Computed values

| Compound | Symmetry | Theory | Result |
|---|---|---|---|
| YbAu | Pnma | DFT (r2SCAN) | shear modulus 25.8 GPa; Young's modulus 68.7 GPa; Poisson ratio 0.33; density 12.8 g/cm³; hydrostatic bulk modulus 66.3 GPa; universal anisotropy index 0.66 |
| CmBr2 | P63/mmc | r²SCAN+rVV10 | field gradient Vzz (Br) 2.70 ×10²¹ V/m²; field gradient's asymmetry (Br) 0.00; quadrupole coupling size (Br) 20.1 MHz; highest NQR line (Br) 10.1 MHz |
| copper metavanadate (CuV2O6) | P-1 | hybrid DFT (HSE06) | calculated least direct gap 3.73 eV |
| Ag3Pt2Mg4 | C2/m | DFT (r2SCAN) | states at the Fermi level 0.31 per eV per atom |